Simulation summary

formula & symmetry & theory & remark & result \\
\hline
La3MoN5 & #140 & r2SCAN + SOC & The undoped crystal's own electrons and holes change the coefficient by 10 μV/K or more up to 10¹⁹ per cm³ at 900 K, and the second set's often at heavier doping and lower temperature too. Those values hang on the gap, and on giving electrons and holes the same relaxation time. r2SCAN usually makes a gap too narrow. HSE06 gives these bands a gap of 1.48 eV & intrinsic thermopower at 600 K with a scattering rate proportional to the density of states -8 uV/K; intrinsic thermopower at 900 K with a scattering rate proportional to the density of states 74 uV/K \\
Ba2PdHfO6 & #225 & r2SCAN + SOC & The undoped crystal's own electrons and holes change the coefficient by 10 μV/K or more up to 10¹⁸ per cm³ at 900 K, and the second set's often at heavier doping and lower temperature too. Those values hang on the gap, and on giving electrons and holes the same relaxation time. r2SCAN usually makes a gap too narrow. HSE06 gives these bands a gap of 2.85 eV & intrinsic thermopower at 900 K with a scattering rate proportional to the density of states -834 uV/K \\
KCdSb & P4/nmm & HSE06 + SOC & - & intrinsic thermopower at 300 K with a scattering rate proportional to the density of states -216 uV/K; intrinsic thermopower at 600 K with a scattering rate proportional to the density of states -169 uV/K; intrinsic thermopower at 900 K with a scattering rate proportional to the density of states -154 uV/K \\
Tb2MgGe2 & #127 & r2SCAN + SOC & The undoped crystal's own electrons and holes change the coefficient by 10 μV/K or more up to 10²¹ per cm³ at 300 K, up to 10²¹ at 600 K and up to 10²¹ at 900 K, and the second set's often at heavier doping and lower temperature too. Those values hang on the overlap, and on giving electrons and holes the same relaxation time. r2SCAN can close a real gap. In the DFT code and without spin-orbit coupling, HSE06 gives these bands no gap & intrinsic thermopower at 300 K with a scattering rate proportional to the density of states 7 uV/K; intrinsic thermopower at 600 K with a scattering rate proportional to the density of states 8 uV/K; intrinsic thermopower at 900 K with a scattering rate proportional to the density of states 7 uV/K \\
AgInTeSe & #24 & r2SCAN + SOC & The undoped crystal's own electrons and holes change the coefficient by 10 μV/K or more up to 10¹⁸ per cm³ at 600 K and up to 10¹⁹ at 900 K, and the second set's often at heavier doping and lower temperature too. Those values, of which some even have their sign reversed, hang on the gap, and on giving electrons and holes the same relaxation time. r2SCAN usually makes a gap too narrow. HSE06 gives these bands a gap of 0.81 eV & intrinsic thermopower at 300 K with a scattering rate proportional to the density of states -609 uV/K; intrinsic thermopower at 600 K with a scattering rate proportional to the density of states -292 uV/K; intrinsic thermopower at 900 K with a scattering rate proportional to the density of states -188 uV/K \\
Sr2GaGeN & P21/m & HSE06 + SOC & - & intrinsic thermopower at 300 K with a scattering rate proportional to the density of states 755 uV/K; intrinsic thermopower at 600 K with a scattering rate proportional to the density of states 391 uV/K; intrinsic thermopower at 900 K with a scattering rate proportional to the density of states 277 uV/K \\
Cd2TeS & #160 & HSE06 + SOC & - & intrinsic thermopower at 300 K with a scattering rate proportional to the density of states -907 uV/K; intrinsic thermopower at 600 K with a scattering rate proportional to the density of states -491 uV/K; intrinsic thermopower at 900 K with a scattering rate proportional to the density of states -343 uV/K \\
tin hypothiodiphosphate & #148 & r2SCAN + SOC & - & intrinsic thermopower at 900 K with a scattering rate proportional to the density of states -181 uV/K \\